Formula  Symmetry  Case  Functional  Remark  Result
GaN  -  molybdenum interstitial (Mo<sub>i</sub>), charge +3, spin 3/2, about Cs symmetry, nucleus: Ga with 4 N at 1.94 to 1.96 Å, 3.89 Å from the atom with the most spin  r2SCAN on HSE06 geometries  the isotropic part lacks core polarization; in a test radical the isotropic part was over 25% off the all-electron value  ⁶⁹Ga isotropic hyperfine coupling 16.5 MHz; Ga-69 dipolar hyperfine constant A<sub>dip</sub> (A∥ = A<sub>iso</sub> + 2A_dip) 1.62 MHz
surface reaction Pt(acac)2(ads) → Pt(CH<sub>3</sub>C(O)CHC(CH<sub>2</sub>)O)(acac)(ads) + H(ads) on Pt(111)  -  acac: acetylacetonate  harmonic transition-state theory on rev-vdW-DF2  this method missed its lab check on barriers  log10(k<sub>1</sub>/s⁻¹), forward step, T = 200 °C 6.0; log10(k<sub>1</sub>/s⁻¹), forward step, T = 300 °C 7.0; log10(k<sub>1</sub>/s⁻¹), forward step, T = 400 °C 7.8; base-10 logarithm of the per-site reverse rate constant in s⁻¹ at 300 °C and unit coverages 4.0; log10 γ at 300 °C, γ = reaction probability per gas-surface collision 0.0
W<sub>2</sub>C  P-31m  vacancy-mediated migration of hafnium, W-site substitutional–vacancy pair, vacancy also on the W site  DFT (r2SCAN)  this method missed its lab check  Q at fixed vacancy concentration 2.96 eV
IrO<sub>2</sub>  P4<sub>2</sub>/mnm  rutile-type, tension parallel to [001] (other stress components fully relaxed)  RPBE  -  true stress at 1% elongation 4.55 GPa; true stress at 2.5% elongation 11.5 GPa; true stress at 5% elongation 22.7 GPa; true stress at 7.5% elongation 33.1 GPa; true stress at 10% elongation 41.8 GPa; true stress at 12.5% elongation 46.6 GPa
(110) face of bare tantalum  -  ordered monolayer of the phosphonic acid C8H19O3P (R-PO(OH)2 → RPO3* + H2, R = octyl), 3.72 molecules/nm², 2 per cell  rev-vdW-DF2  not checked against measurements  reaction energy per molecule relative to the uncoated surface and gas-phase molecules (negative = favorable) -4.60 eV; SAM formation energy per area vs the unfunctionalized surface and gas-phase precursor (favorable when negative) -17.1 eV/nm²; substrate workfunction (WF) before SAM deposition 5.06 eV
unsaturated bond on a Si atom bonded to three C atoms, close to the interface of Al<sub>2</sub>O<sub>3</sub> on 4H-SiC(0001)  -  0.8 Å into the 4H-SiC from interface 1, the Si face, (0001), of 4H-SiC against Al2O3, total charge 0, reaction: Si• + HCl → Si-Cl + H  DFT (r2SCAN)  one path at one site in one model; not checked against measurements  reaction energy for infinitely separated reactants and products 0.19 eV
oxygen interstitial (O_i) in amorphous InGaZnO<sub>4</sub>  -  charge state -1, O–Ga bond length 1.90 Å, O–Zn bond lengths 1.94 and 2.08 Å  DFT (r2SCAN)  a learned potential made the glass  Bader charge q<sub>Bader</sub> of that O -0.94 e
reaction ScCp2Cl* → ScCpCl* + (Cp)* on Al/Sc-terminated Al3Sc(111) precovered with 6.9 CH3 per nm²  -  A = 2.03 nm²  optB88-vdW//rev-vdW-DF2  the same calculation in rev-vdW-DF2 missed its lab check on clean surfaces' barriers; the barrier may be far too high, as the path may not begin at the reactant's lowest pose; DFT didn't follow the whole path  forward activation barrier from the adsorbed reactant 1.76 eV; transition-state energy referenced to the vapor-phase reactant 0.76 eV
initially bare Si(100), with buckled dimers (p(2×2)), after adsorbing 1.7 S per nm²  -  1.18 nm² cell  r2SCAN+rVV10  this method missed its lab check on level shifts  E<sub>HOMO</sub> of the slab's top half (vs. vacuum level) -5.45 eV; LUMO level of the upper half of the slab relative to vacuum -4.85 eV
Se on S's site in free-standing monolayer GeS (puckered)  -  -  hybrid DFT (HSE06)  the defect holds the carrier little better than the perfect sheet does; an unsure charge correction; such values missed their lab check  E(2-/0) - E<sub>VBM</sub> 2.75 eV; E<sub>CBM</sub> - E(2-/0) -0.29 eV; (0/-2) charge transition level relative to the vacuum level -2.85 eV
Ta(CH<sub>3</sub>OH)(CH<sub>3</sub>O)<sub>3</sub>N* dissociation into Ta(CH<sub>3</sub>O)<sub>3</sub>N* + CH<sub>3</sub>OH* on the nitrogen-terminated (10-11) surface of ε-TaN  -  -  optB88-vdW//rev-vdW-DF2  this method puts whole depositions too far uphill  reaction energy relative to isolated adsorbed species, without coadsorbate interactions -0.72 eV
amorphous In-Ga-Zn oxide (In:Ga:Zn = 2:3:1)  -  In atom (bonded to 5 O; 2.76 Å from the defect) at an O vacancy with one H 2.5 Å away (charge -1; as H on metal; the missing O was bonded to 2 In, 1 Ga and 1 Zn; the metals nearest to the vacant site are In at 1.6 Å, Ga at 1.7 Å, Zn at 2.3 Å, In at 2.6 Å and In at 3.5 Å)  DFT (r2SCAN)  such values missed their lab check, which had only other elements; a learned potential made the glass; metals trap two of the electrons, and in HSE06 such forms are almost never as stable as charge +1  C_Q(¹¹⁵In) 270 MHz; asymmetry η<sub>Q</sub> of the quadrupole coupling tensor 0.80
fluorinated wurtzite ZnO(10-10), with 11.9 F per nm²  -  band of the antisymmetric Zn-F stretch of F bonded to three Zn (mixed with the skeletal bend at Zn bonded to four F and O; skeletal bend at Zn bonded to two F and two O; 10 modes per cell), 1.3 nm² cell  r2SCAN+rVV10  less sure, as it couples to atoms that were held  assigned motion's contribution to the vibrational band 45 %
orthorhombic MgZnO<sub>2</sub> (Pmc2₁) doped with Mo at 3.12% of the Mg sites, i.e. 6.6×10²⁰ Mo per cm³  -  ordered alloy, periodic array of neutral dopants, at the undoped r2SCAN lattice, site symmetry 1, no spin-orbit coupling  TASK on r2SCAN geometries  not checked against measurements; another form is close in energy, and other methods may prefer it; dopant states pin the Fermi level, so the carrier count is an estimate  theoretical mean E − E<sub>VBM</sub> of the second-lowest majority-spin Mo d level in the gap 2.49 eV; theoretical bottom of the second-lowest majority-spin Mo d level in the gap (above the valence band edge) 2.49 eV; theoretical top of the second-lowest majority-spin Mo d level in the gap (above the valence band edge) 2.49 eV; occupancy of the second-lowest-lying majority-spin Mo d gap state 100 %; share on Mo of the second-lowest majority-spin Mo d level in the gap 77 %
corundum (Al<sub>2</sub>O<sub>3</sub>)  -  substitutional chromium impurity at the aluminum site (CrAl), charge +2, spin 1/2, about C1 symmetry, nucleus: Cr with 6 O at 1.68 to 1.98 Å, part of the defect and with the most spin  hybrid DFT (HSE06)  transition-metal guests' couplings missed their lab check; the orbital term is left out, and may be large  isotropic ⁵³Cr hyperfine coupling constant 28.7 MHz; anisotropic hyperfine constant b of ⁵³Cr (A∥ = a + 2b) 26.1 MHz
SiH3SiH2SiH2 adsorbed on Si-terminated Mo3Si(110) precovered with 3.7 N(CH3)2 per nm²  -  1.35 nm² cell  r2SCAN+rVV10//rev-vdW-DF2  the same calculation in rev-vdW-DF2 missed its lab check on clean surfaces; the layer rearranges into a higher form than its reference, and a lower one may exist; the search may have missed a lower arrangement of the layer  E<sub>f</sub> (vs. SiH<sub>4</sub>(g), H<sub>2</sub>(g)) -1.76 eV
interstitial Ir atom in a-SiC:H with 42% H  -  net charge 0, mean of per-cell minimum-energy sites  DD-PBE0 on r2SCAN geometries  not checked against measurements; the glass is a bond-switching model; charge or spin leaves the guest in some cells  dissolution energy with respect to a free Ir atom -5.69 eV
antipolar orthorhombic Pbca ZrO<sub>2</sub> with cation fractions of 3.12% germanium and 3.12% tin  -  fully relaxed, single Zr<sub>30</sub>GeSnO<sub>64</sub> SQS  r2SCAN+rVV10  -  V per cation 33.43 Å^3
third transition state in the aqueous cleavage of the Si-O bond of SiF3-OHf(OH)3 (a cluster model of a silicate of Hf) by HF with H3O⁺  -  3 further explicit waters, etchant at 1 mol/L, its parts already together, associative path; at this point: Si-O forms  B3LYP-D4/C-PCM  -  d(Si–O) for the bond to the leaving group 1.725 angstrom; imaginary frequency magnitude 83 1/cm; length of the forming Si–O bond 2.909 angstrom; entering group–reaction centre–leaving group angle 72 degrees
protonolysis reaction Ti(NH<sub>2</sub>)Cl<sub>3</sub>(g) + NH<sub>3</sub>(g) → Ti(NH<sub>2</sub>)<sub>2</sub>Cl<sub>2</sub>(g) + HCl(g)  -  -  PW6B95-D3(BJ)//ωB97X-D3(BJ)  the same calculation in ωB97M-V missed its lab check on transition metals' reaction enthalpies  Δ<sub>r</sub>H(298 K) 69.7 kJ/mol
extra oxygen atom in an interstitial position near the boundary between HfO<sub>2</sub>/SiO<sub>2</sub> and the (001) face of Si<sub>0.5</sub>Ge<sub>0.5</sub> strained to match silicon  -  0.8 Å into the amorphous SiO2 from interface 1, the upper (001) face of Si0.5Ge0.5 against SiO2, bonded to 2 Si at charge 0, bonded to 2 Si at charge -2, Fermi level at the VBM of Si0.5Ge0.5, against O2 molecules  HISS  one site in one model; its rebonding leaves an atom further out short of a bond; not converged with the cell's size; not checked against measurements  ΔH<sub>f</sub> (q = 0) -2.18 eV; ΔH<sub>f</sub> (q = -1) -1.51 eV
baddeleyite (ZrO<sub>2</sub>)  -  substitutional scandium impurity at the zirconium site neighboring a substitutional germanium impurity at the zirconium site (ScZr–GeZr), charge 0, spin 1/2, about C1 symmetry, nucleus: Sc with 6 O at 2.05 to 2.28 Å, part of the defect, 2.85 Å from the atom with the most spin  hybrid DFT (HSE06)  a lower, rearranged state exists  N↑ − N↓ in the atom's Voronoi cell 0.003 electrons; N<sub>p</sub>↑ − N<sub>p</sub>↓ in the atom's PAW sphere 0.001 electrons
bilayer of α-In2Se3-type Al2Se3 (fourfold side down) in AbBcA BaAcB stacking  -  stacking notation starts at the bottom, capitals mark anions  rev-vdW-DF2  not checked against measurements; rough, as the gap is nearly or fully closed  out-of-plane potential difference (top minus bottom, in vacuum) -3306.1 mV; interlayer shear mode of rigid layers 13.6 1/cm; interlayer breathing frequency ω<sub>LB</sub> in the rigid-layer model 26.3 1/cm
H-adsorbed ZrN(100) (θ = 14.3 H/nm², initially adsorbate-free surface)  -  cell area 0.84 nm²  r2SCAN+rVV10  a rebuilt layer, which a real surface needn't reach  φ 3.76 eV; Δφ vs. the unmodified surface 1.48 eV